gas-phase reaction MnCp(CO)2(N2) → MnCp(CO)2 + N2 | a collision-limit estimate on ωB97M(2)//PBE0-D3(BJ) (remark: not checked against measurements; far from the other functionals; a ground state's spin is unsure) | log10 of an upper bound on the high-pressure rate constant in s⁻¹ at 200 °C -1.8 | log10 of an upper bound on the high-pressure rate constant in s⁻¹ at 300 °C 1.8 | log10 of an upper bound on the high-pressure rate constant in s⁻¹ at 400 °C 4.3
diamond cubic Si [Fd-3m, cubic], Y interstitial (Y_i), charge state +1, S = 1, approximately C_3v symmetry | hybrid DFT (HSE06) (remark: the ground state is unsure) | total silicon spin population 1.66 electrons | total yttrium spin population 0.34 electrons
NbP [I41md, tetragonal], freestanding 1.17 nm thick membrane with (100) surface orientation, made, conduction along [010] at 300 K, 7 atomic planes thick | PBEsol + non-self-consistent spin-orbit coupling on rescaled r2SCAN geometries (remark: not checked against measurements; functionals differ widely on its moments; very sensitive to the Fermi level) | Sharvin conductance per unit width with E_F shifted by -0.2 eV 5.75 G₀/nm | Sharvin conductance per unit width with E_F shifted by -0.1 eV 5.04 G₀/nm | Sharvin conductance per unit width with E_F shifted by +0.1 eV 4.62 G₀/nm | Sharvin conductance per unit width with E_F shifted by +0.2 eV 4.12 G₀/nm
monoclinic HfO2 [P21/c, monoclinic], defect pair of a N-on-O substitution and an Al-on-Hf substitution (NO–AlHf), charge +1, spin 1/2, on the O site with 3 Hf at a mean 2.08 Å, about C1 symmetry, nucleus: O with 3 Hf at 2.06 to 2.11 Å, 2.62 Å from the atom with the most spin | r2SCAN on HSE06 geometries (remark: this charge is never the stable one; in a test radical the isotropic part was over 25% off the all-electron value) | isotropic hyperfine parameter a for ¹⁷O -7.35 MHz | anisotropic ¹⁷O hyperfine coupling constant b (A∥ = a + 2b) -3.13 MHz
gaseous WF3, name: tungsten trifluoride | binary-encounter-Bethe (BEB) theory on Hartree-Fock orbitals with an ωB97M-V threshold (remark: not checked against measurements; Hartree-Fock's electronic state may differ from DFT's; a ground state's spin is unsure) | peak electron-impact TICS 7.48 Å² | electron energy at the peak of the ionisation cross section 103 eV
tetragonal ZrO2 (P42/nmc), epitaxial constraint: polar phase (101), biaxial strain -1%, orientation chosen by lowest energy for this phase | HSE06 on r2SCAN+rVV10 geometries (remark: not checked against measurements) | calculated band-gap energy 5.73 eV
alpha-Al2O3, Ru interstitial (Ru_i), total magnetic moment 1 μB for q = +3 and 0 μB for q = +2, metastable configuration at q = +3 | DFT (r2SCAN) | mass-weighted displacement ΔQ between charge states +3 and +2 0.94 amu^½ Å | largest atom displacement on changing charge state, +3/+2 0.08 Å
TS(WO2Cl2 + Si2H6 → W(SiH3O)2Cl2, gas-phase addition), singlet PES | ωB97X-D3(BJ) (remark: spin-contaminated) | magnitude of the imaginary vibrational frequency 442 cm-1 | Hirshfeld charge of the first reactant fragment -0.03 e | magnitude of the net spin population on the first reactant's atoms 0.54
planar-constrained hexagonal h-ZnO with 33.3% of the cations replaced by Mg, epitaxially strained to the (0001) plane of the wurtzite phase at -1% biaxial strain, single Zn32Mg16O48 SQS | HSE06 on r2SCAN+rVV10 geometries (remark: not checked against measurements) | valence-band edge referenced to that of the wurtzite film, with anion-site alignment 0.06 eV | conduction-band minimum (CBM) position vs. that of the WZ film, with energies lined up at the anions 0.50 eV
amorphous InGaZnO4, O atom (bonded to 1 In, 1 Ga and 1 Zn; 2.43 Å from the defect) at an O vacancy (charge 0; the missing O was bonded to 2 In and 2 Zn; nearest metals In at 1.7 Å, Zn at 1.8 Å, In at 2.4 Å, Ga at 3.0 Å and Zn at 3.5 Å) | DFT (r2SCAN) (remark: such values missed their lab check; a learned potential made the glass; includes a lasting rearrangement of the glass) | ¹⁷O quadrupolar coupling constant C_Q 4.95 MHz | electric field gradient asymmetry parameter 0.37
the reaction CH3OH* → CH3O* + H* on Al/Ni-terminated NiAl(110) | r2SCAN+rVV10//rev-vdW-DF2 (remark: not checked against measurements) | reaction energy E_rxn, non-interacting separate adsorbates -0.68 eV
a-WO3 with 4.1 OH/nm² (W native oxide model), reaction O-H* + RuO4 → O* and (RuO4·H)*, 1.46 nm² of surface per supercell | optB88-vdW//r2SCAN+rVV10 (remark: r2SCAN+rVV10 missed its lab check on barriers; one patch of a glass that a learned potential made) | barrier height measured from the adsorbed state 1.25 eV | transition-state energy relative to the separated reactants 0.56 eV
rutile SnO2, Li-on-Sn substitution (LiSn), [defect] = 1×10²⁰ cm⁻³, q = -3, ignoring scattering from mobile carriers | HSE06 (partly with r2SCAN force constants) + T-matrix and Boltzmann transport (remark: the same calculation in r2SCAN missed its lab check on dopants that give free carriers; the defect's scattering is probably a little low) | defect contribution to the mean phonon scattering rate at 1.5 THz 3.0 ns⁻¹ | defect contribution to the mean phonon scattering rate at 2 THz 9.9 ns⁻¹ | defect contribution to the mean phonon scattering rate at 3 THz 71 ns⁻¹ | defect contribution to the mean phonon scattering rate at 4 THz 92 ns⁻¹ | defect contribution to the mean phonon scattering rate at 6 THz 160 ns⁻¹ | defect contribution to the mean phonon scattering rate at 8 THz 120 ns⁻¹
ligand-exchange pathway from MoO2F2 + Zn(C2H5)2 to MoO2(C2H5)F + Zn(C2H5)F in the gas phase | transition-state theory with Eckart tunneling on ωB97M-V//ωB97X-D3(BJ) (remark: not checked against measurements; a lower saddle may exist; overstated, as the saddle lies below the reactants) | log10 of the high-pressure-limit rate constant (cm³ molecule⁻¹ s⁻¹) at 100 °C -14.7 | log10 of the high-pressure-limit rate constant (cm³ molecule⁻¹ s⁻¹) at 200 °C -14.8 | log10 of the high-pressure-limit rate constant (cm³ molecule⁻¹ s⁻¹) at 300 °C -14.9 | log10 of the high-pressure-limit rate constant (cm³ molecule⁻¹ s⁻¹) at 400 °C -15.0
anatase-type TiO2 with Ti-site co-doping by 1 Al and 1 Sb per 8 formula units, most stable configuration found, cell and ions fully relaxed, P-42m symmetry | r2SCAN+rVV10 (remark: not checked against measurements) | mean Ti–X distance (X = bonded atom) 1.945 Å | smallest nearest-neighbor distance around Ti 1.886 Å | effective co-ordination number of titanium 5.9 | maximum deviation of titanium from its ideal crystallographic position 0.06 Å | mean Al–X distance (X = bonded atom) 1.903 Å | smallest nearest-neighbor distance around Al 1.889 Å
amorphous gallium zinc oxide with an atomic Ga:Zn ratio of 1:5, O vacancy holding one H (charge 0; as H on metal; the missing O was bonded to 4 Zn; nearest metals Zn at 1.7 Å, Zn at 2.1 Å, Zn at 2.2 Å, Zn at 2.7 Å and Ga at 3.2 Å) | HSE06 on r2SCAN geometries (remark: not checked against measurements; a learned potential made the glass; it may ionize in a larger cell; this form is never the stable one in HSE06) | rms EPR linewidth ΔB_rms (whole pattern, In, Ga and H hyperfine structure) 2.7 mT | overall ESR hyperfine broadening from In, Ga and H nuclei (standard deviation σ, single dominant nucleus excluded) 1.6 mT | participation ratio (PR) of the spin density as a fraction of a roughly 150-atom cell 0.047
the gas-phase dissociation Ta(O)H(OiPr)2⁺ (rearranged) → TaO(OiPr)2⁺ + H | ωB97M-V//ωB97X-D3(BJ) (remark: not checked against measurements) | D(0 K) 3.33 eV
Ru (0001), bare, reaction Ru(EtCp)2 → C14H17Ru* + H* (by C-H scission; Ru(EtCp)2 = bis(ethylcyclopentadienyl)ruthenium) at a full inhibitor layer of HCOOH (bound by HCOOH → CHO2* + ½ H2; 7.6 per nm²), less one molecule per cell,, 1.57 nm² of surface per supercell | r2SCAN+rVV10 (remark: an unconfirmed saddle) | reacting C–H bond distance at the saddle point 1.82 Å | reacting H–Ru bond distance at the saddle point 1.65 Å | reacting C–Ru bond distance at the saddle point 2.23 Å
tetragonal BaTiO3 [P4mm, tetragonal], Ga-on-Ti substitution (GaTi), optimal growth conditions for doping, Ga at -3.98 eV and Ti at -8.88 eV on a chemical-potential scale where the pure elements are 0 | r2SCAN with HSE06 band edges + a polaron self-interaction correction (remark: the perfect host is probably unstable at 0 K; not checked against measurements) | defect formation energy at the valence band maximum (q = 0) 1.51 eV
bare Si0.5Ge0.5(100), with buckled dimers (p(2×2)) versus amorphous SiO2 with 4.1 OH per nm², initial uptake of AsH3 with no inhibitor, precursor at 10 Pa | transition-state theory on optB88-vdW//r2SCAN+rVV10 (no better than guessing on published processes) (remark: r2SCAN+rVV10 missed its lab check on sticking probabilities; first steps on ideal surfaces, not a film's selectivity; one patch of a glass that a learned potential made; the limits are for a further step that takes 1 s or no time; the slab has a lower form; this approach missed its lab check on selectivity; uptake on bare SiGe may be too low) | lower bound on log₁₀ of the uptake rate on bare SiGe relative to that on SiO2 (T = 400 °C) 11.5 | lower bound on log₁₀ of the uptake rate on bare SiGe relative to that on SiO2 (T = 500 °C) 8.3 | lower bound on log₁₀ of the uptake rate on bare SiGe relative to that on SiO2 (T = 600 °C) 5.9 | upper bound on the difference in log10 uptake rate at 400 °C (bare SiGe minus SiO2) 17.9 | upper bound on the difference in log10 uptake rate at 500 °C (bare SiGe minus SiO2) 15.7 | upper bound on the difference in log10 uptake rate at 600 °C (bare SiGe minus SiO2) 13.9
PbPt2O4 [P-1, triclinic], structure optimized with r2SCAN, axes chosen so that c > b > a | HSE06 + Boltzmann transport with a constant mean free path (remark: the same calculation in r2SCAN missed its lab check; so anisotropic that a polycrystal's value can lie far from the mean) | Hall carrier density at 295 K from the absolute value of the average Hall coefficient 6.13 ×10²² cm⁻³ | μ_H/λ at 295 K (mean free path λ in nm) 0.328 cm² V⁻¹ s⁻¹
substitutional magnesium on an ruthenium site in a-Ru37Ta37N26, average over sites | PBEsol on r2SCAN geometries (remark: not checked against measurements; a learned potential made the glass; only 1 site gave a value; sites were chosen for an easy hop of the host's atom) | vacancy binding energy, E_b, with a neighbouring Ru vacancy (positive if attractive) -0.14 eV
gas-phase dissociative electron attachment e⁻ + WCl5(OMe2) → WCl4(OMe2) + Cl⁻ | ωB97M-V//ωB97X-D3(BJ) (remark: not checked against measurements) | E_th (thermochemical, 0 K) -0.98 eV
β-Si3N4(0001) with 6.0 NH2 and 6.0 NH per nm², band of the N-H stretch of hydrogen-bonded NH2 bonded to two Si (the higher in wavenumber of 2 such; one mode per cell) at the reacting site before the step N-MoCl4* + NH3 → N-MoCl3(NH2)* + HCl (earlier: MoCl5 binds at N-H and loses Cl as HCl; one surface proton had also moved), 1.5 nm² cell | rev-vdW-DF2 (remark: such values missed their lab check in r2SCAN+rVV10) | harmonic vibrational frequency 3055 cm-1
gas-phase reaction SiF2(CH3)2 → SiF(CH2)(CH3) + HF | transition-state theory on CCSD(T)//PBE0-D3(BJ) with Lindemann falloff (remark: the same calculation in ωB97M-V missed its lab check on main-group rates; the saddle lies below the separated products) | log10 of the rate coefficient in s⁻¹ at 300 °C with N2 as bath gas at 100 Pa -20.4
zinc-blende SiGe, vacancy on the Si sublattice (VSi), an ordered alloy, charge -2, spin 1, about C3v symmetry, nucleus: Si with 4 Ge at 2.40 to 2.41 Å, 2.41 Å from the atom with the most spin, mean of 3 alike | hybrid DFT (HSE06) (remark: the ground state is unsure) | atomic spin population (Voronoi partitioning) 0.028 electrons | PAW-sphere p spin population of the atom 0.005 electrons | d-orbital spin population in the atom's PAW sphere 0.002 electrons
amorphous indium zinc oxide with an atomic In:Zn ratio of 1:3, Zn atom (bonded to 4 O; 3.99 Å from the defect) at an O vacancy (charge +2; the missing O was bonded to 1 In and 3 Zn; nearest metals In at 2.1 Å, Zn at 2.3 Å, Zn at 2.7 Å, Zn at 3.1 Å and Zn at 3.2 Å) | DFT (r2SCAN) (remark: not checked against measurements; a learned potential made the glass; without the cell's charged background, about 0.2 eV higher per unit of positive charge; with the core hole its sign may differ) | initial-state chemical shift of the Zn 1s binding energy from its mean in the defect-free film 0.11 eV | ΔE_B(Zn 1s, initial state) with respect to the same site in the defect-free cell -0.09 eV
the aqueous cleavage of the Si-N bond of Si(NH2)F2-NH2 (a cluster model of silicon nitride) by acid hydrolysis with H3O⁺, 3 further explicit waters, etchant at 1 mol/L, an alternative to the lowest path found, associative path | ωB97M-V/SMD//B3LYP-D4 (remark: this method missed its lab check; rough, as a constrained structure stands in for a saddle; ωB97M-V's Si-N barriers are far below those from measured etch rates) | Gibbs free energy barrier at 25 °C (largest rise from the reactants or any preceding minimum) 70.8 kJ/mol
the reaction SiHBr2* → SiHBr* + Br* on Si-terminated TiSi(210) (axes b < c < a) | rev-vdW-DF2 | length of the breaking Si-Br bond in the transition state 2.92 Å | TS imaginary mode frequency with a frozen slab (absolute value) 114 cm-1 | q_Bader(ads) at the TS -0.81 e | ZPE correction to E_a,fwd -0.02 eV
amorphous In-Ga-Zn-O (In:Ga:Zn = 2:1:3), O atom (bonded to 3 In and 1 Zn; 3.03 Å from the defect) at an O vacancy holding two H (charge 0; as two H on metals; the missing O was bonded to 1 In and 2 Zn; nearest metals Zn at 2.2 Å, In at 2.2 Å, Zn at 2.4 Å, In at 2.9 Å and Zn at 3.2 Å) | DFT (r2SCAN) (remark: such values missed their lab check; a learned potential made the glass) | ¹⁷O quadrupolar coupling constant C_Q 2.52 MHz | electric field gradient asymmetry parameter 0.63
(010)-oriented monoclinic HfO2 between two (001)-oriented TiN electrodes with O added at an areal density of 3.7 nm⁻², F on O's site (2.0 Å into the monoclinic HfO2(010) from the electrode's outer plane; nearest its centre are F at 0.0 Å, Hf at 2.2 Å and Ti at 2.2 Å) in a stack | PBEsol on r2SCAN geometries (remark: atoms' shifts narrowly missed their lab check; one small model of the interface) | defect-induced initial-state Hf 4f core-level shift for one atom 2.2 Å from the defect center 0.22 eV | defect-induced initial-state Ti 2p core-level shift for one atom 2.2 Å from the defect center -0.40 eV | defect-induced initial-state Hf 4f core-level shift for one atom 2.3 Å from the defect center 0.17 eV | defect-induced initial-state O 1s core-level shift for one atom 2.6 Å from the defect center 0.11 eV | defect-induced initial-state O 1s core-level shift for one atom 2.7 Å from the defect center 0.03 eV | defect-induced O 1s BE shift without final-state effects (mean of 2 atoms 2.8 Å from the defect center, lower signed value of the 2 site types there) 0.07 eV
4H-SiC, N hopping between interstitial positions, path: the lowest for long-range travel within one plane, charge 0 | DFT-PBEsol (remark: a rival form or path lies close; the supercell may bias an open shell's anisotropy; not checked against measurements) | lowest principal value of the migration dipole tensor, P_saddle − ⟨P_ground⟩ with the ground state averaged over its orientations (positive when it dilates the lattice) -8.5 eV | intermediate principal value of the saddle-point elastic dipole tensor relative to the orientation-averaged ground state (positive = expansive) -6.1 eV | maximum eigenvalue of the elastic dipole difference P_saddle − ⟨P_gs⟩, with ⟨ ⟩ the average over orientations (positive = expansive) 10.3 eV